vdW-DF2 run on Sr2IrZn (Amm2) finished: calculated bandgap energy = 0.00 eV